Computed values

When O on As's site with added H near the interface of Al2O3 on As-terminated In0.5Ga0.5As(001) (in the In0.5Ga0.5As, 4.4 Å away from interface 1 with Al2O3, top (001) face, arsenic termination) is calculated with DFT-HSE06 (remark: one site in one model; its depth differs with its charge; not checked against measurements), the binding energy (positive if bound) relative to interstitial H 9.1 Å into the In0.5Ga0.5As (Fermi level at the VBM of In0.5Ga0.5As) is 1.08 eV and the binding energy (positive if bound) relative to interstitial H 9.1 Å into the In0.5Ga0.5As (Fermi level at mid-gap of In0.5Ga0.5As) is 1.08 eV.